{"compound": "Ge3TeSe2", "space_group": "P3m1", "method": "HSE06 hybrid DFT", "computed lowest direct bandgap [eV]": 0.77}
{"compound": "cubic antiperovskite Ca₃PbN", "system": "(100)-oriented surface", "method": "RPBE", "adsorption energy of atomic nitrogen at the GGA-RPBE level [eV]": 0.38}
{"compound": "TlCu11Nb4Te16", "space_group": "I-42m", "method": "HSEsol", "E_form [eV/atom]": -0.34}
{"compound": "monoclinic YRuO₄", "space_group": "Pc", "method": "r2SCAN meta-GGA", "cell volume per atom [Å³/atom]": 12.0}
{"compound": "monoclinic BaW₂O₆", "space_group": "C2/m", "system": "start: r²SCAN", "method": "GW (G0W0 from r2SCAN)", "computed band gap [eV]": 2.92}
{"compound": "hexagonal Zr₅AgPb₃", "space_group": "P6₃/mcm", "method": "r2SCAN meta-GGA", "mass density [g/cm³]": 9.75, "energy above the lowest-energy combination of other phases [meV/atom]": -10, "energy of cohesion [eV/atom]": 4.76, "total density of states (TDOS) at E_F [per eV per atom]": 0.80}
{"compound": "Cu2ZnSiTe2Se2", "space_group": "C2", "method": "HSE06+D3", "computed lowest direct bandgap [eV]": 1.56, "computed band gap with SOC [eV]": 1.41, "mass density [g/cm³]": 5.74, "energy above the lowest-energy combination of other phases [meV/atom]": 16}
{"compound": "orthorhombic Hg₂CdTe₂S", "space_group": "Cmc2₁", "system": "(310)-oriented surface", "method": "r2SCAN+rVV10", "surface energy [J/m2]": 0.28}
{"compound": "tetragonal SrTe₃O₈", "space_group": "P4₂/m", "method": "G0W0 with the Bethe-Salpeter equation (from r2SCAN)", "computed G0W0+BSE optical gap [eV]": 3.93, "energy of the lowest-lying direct excitonic state at the G₀W₀+BSE level [eV]": 3.98, "computed E_b of the optical-gap exciton [eV]": 0.42}
{"compound": "cubic Ga₁₆AsN₁₅", "space_group": "Im-3m", "method": "r2SCANh", "mass density [g/cm³]": 7.38, "energy above the lowest-energy combination of other phases [meV/atom]": 614}
{"compound": "monoclinic CuSi₂₃O₄₈", "space_group": "C2", "method": "r2SCAN meta-GGA", "remark": "the magnetic order is undecided", "highest magnetic moment on any atom [μB]": 1.12, "μ_0M_s [T]": 0.04, "lowest energy among non-FM spin configurations, referenced to FM [meV per magnetic atom]": 0.0}
{"compound": "cubic ordered Mg₀.₇₅Cd₀.₂₅O", "space_group": "P-43m", "method": "HSE06 hybrid DFT", "computed lowest direct bandgap [eV]": 3.69, "computed band gap with SOC [eV]": 3.62}
{"compound": "monoclinic AgHgSe", "space_group": "C2/m", "system": "(201)-oriented surface", "method": "the study of adsorption in HSE06 (starting from r2SCAN's structures)", "oxygen adsorption energy calculated with the HSE06 hybrid functional [eV]": 2.36, "sulfur adsorption energy calculated with the HSE06 hybrid functional [eV]": 0.19, "HSE06 adsorption energy of O relative to that of S [eV]": 2.17}
{"compound": "hexagonal TlMo₃Se₃", "space_group": "P6₃/m", "method": "r2SCAN meta-GGA", "mass density [g/cm³]": 7.45, "energy above the lowest-energy combination of other phases [meV/atom]": -61, "energy of cohesion [eV/atom]": 4.37}
{"compound": "orthorhombic Ba₂PdGe₃", "space_group": "Fmmm", "system": "(111)-oriented surface", "method": "r2SCAN meta-GGA", "work function Φ [eV]": 3.08}
{"compound": "CaY", "space_group": "R-3m", "method": "r2SCAN meta-GGA", "E_form [eV/atom]": 0.04}